First-principles data

crystal	space group	system	theory	remark	result	experiment
BaAlGe₅O₂N₇	P1	-	DFT-HSE06	-	calculated band gap 4.0 eV	-
PtSnSi	R-3m	-	r2SCAN+rVV10, harmonic	-	lowest optical phonon frequency ω_opt(Γ) in r2SCAN (< 0 if imaginary) 54 cm^-1; highest optical phonon frequency at the Gamma point calculated with r2SCAN without LO/TO splitting 340 cm^-1; ω_min at cell-doubling q-points (r2SCAN, negative if imaginary) 35 cm^-1; r2SCAN most negative phonon frequency (0 if no imaginary modes) 0 cm^-1; highest r2SCAN phonon frequency 373 cm^-1; first moment of the normalized r2SCAN phonon density of states 172 cm^-1	-
Th3SiBi2	P-3m1	-	the RPA on formation and cohesion (on r2SCAN's orbitals)	-	RPA-calculated E_form -0.70 eV atom⁻¹	-
WFe₁₅	Pm-3m	-	DFT-r2SCAN	-	volume per atom 12 A^3/atom	-
Pt₅SiSb	P4/mmm	-	DFT-r2SCAN	-	incompressibility 211 GPa	-
EuGe2-type CaSi2	P-3m1	-	DFT-r2SCAN	-	formation energy per atom -0.4 eV atom⁻¹	CaSi2 (C12, R-3m): formation enthalpy -151 kJ/mol (298 K)
Ca(SH)2	P-3m1	-	DFT-r2SCAN	-	formation energy per atom -1.0 eV atom⁻¹	-
Y₃AlN₂	P6₃/mmc	-	DFT-r2SCAN	-	formation energy per atom -1.4 eV atom⁻¹	-
RbMnF₄	P2₁/c	-	r2SCAN+U	-	modulus of elasticity in shear 22 GPa; elastic modulus 56 GPa	-
Sr2NbO4	I4/mmm	-	DFT-r2SCAN	-	modulus of elasticity in shear 69 GPa; elastic modulus 178 GPa	-
Si₂BP	I-42d	(211) surface	DFT-r2SCAN	may be polar	E_surf 1.8 J m-2	-
alpha-Al2O3	R-3c	-	r2SCAN+rVV10	-	net spin moment 0.0 Bohr magnetons per atom	-
Cd₅TeS₄	I-4m2	-	DFT-HSE06	-	calculated band gap 1.3 eV	CdS0.8Te0.2 (alloy, wurtzite, P63mc): optical gap 2.0 eV (film, direct allowed transition, optical transmission)
Ni₃Fe₂(SeO₃)₆·2H₂O	P-1	-	r2SCAN+U+rVV10	-	mass per unit volume 4.35 g/cm^3; decomposition energy ΔE_d (compound minus competing phases) -9 meV/atom	-
VAl	Cmmm	-	DFT-PBEsol	-	volume per atom 14 A^3/atom	-
anatase TiO₂	I4₁/amd	-	the RPA on formation and cohesion (on r2SCAN's orbitals)	-	E_coh (RPA) 6.35 eV atom⁻¹	cohesive energy 6.5625 eV per atom (anatase, 0 K)
AgGaTeSe	I2₁2₁2₁	(110) surface	DFT-r2SCAN	-	E_surf 0.3 J m-2	-
Ti₅Bi₄	I4/m	-	r2SCAN+rVV10	-	net spin moment 0.6 Bohr magnetons per atom	-
Ca₆HfSe₈	Fm-3m	-	r2SCAN+rVV10	-	formation energy per atom -2.2 eV atom⁻¹	-
TiCoSi	P-62m	-	DFT-r2SCAN	-	mass per unit volume 5.81 g/cm^3; decomposition energy ΔE_d (compound minus competing phases) 22 meV/atom; atomization energy per atom 5.43 eV atom⁻¹; DOS at E_F 0.39 per eV per atom	-
Co₆Al₅Si	Cmmm	-	DFT-r2SCAN	-	incompressibility 193 GPa	-
Li₄Mo₃O₈	C2	-	r2SCAN+U	-	maximum atomic magnetic moment μ_max 1.06 μ_B; saturation magnetic polarisation J_s 0.00 T	-
fluorite-type PtSn₂	-	-	r2SCAN+rVV10	-	incompressibility 112 GPa	-
Mg₂Au₃Ga	P-3m1	-	DFT-r2SCAN	-	net spin moment 0.0 Bohr magnetons per atom	-
NiV2O6	P-1	-	r2SCAN+U	-	mass per unit volume 4.36 g/cm^3; decomposition energy ΔE_d (compound minus competing phases) -1 meV/atom	-
α-Cu₃V₂O₈	-	-	r2SCAN+U+rVV10	-	maximum atomic magnetic moment μ_max 0.72 μ_B; saturation magnetic polarisation J_s 0.00 T; min(E_non-FM) − E_FM -5.2 meV per magnetic atom	-
Co₁₀Ge₃O₁₆	R-3m	-	r2SCAN+U	-	net spin moment 0.4 Bohr magnetons per atom	-
orthorhombic CaHfO₃	Pnma	gap: HSE06, wavelength: 257, thickness: 500	an independent-particle absorption spectrum (r2SCAN, shifted to HSE06's gap)	-	calculated optical absorption edge minus bandgap 0.13 eV; refractive index at 257 nm 2.17; birefringence at a wavelength of 257 nm 0.025	-
SrLaMnSbO₆	Pc	-	DFT-HSE06	-	volume per atom 13 A^3/atom	-
Rb₂Sr₃I₈	R-3m	-	diffusion Monte Carlo on cohesion (with LDA's fixed nodes, against r2SCAN)	-	change in cohesive energy on going from DFT to diffusion QMC 0.07 eV atom⁻¹	-
MnPd₄Al₃	R-3m	-	r2SCAN+DMFT at 600 K with a fixed double counting, paramagnetic	-	DMFT bandgap E_g in the PM phase 0.0 eV; largest equal-time local moment ⟨m_z²⟩^(1/2) from dynamical mean-field theory (DMFT) 3.98 μ_B; maximum persistent local moment μ_loc (one Cartesian component, paramagnetic DMFT) 3.89 μ_B	-
Fe5Co3	Im-3m	(100) surface	DFT-r2SCAN	-	E_surf 2.9 J m-2	-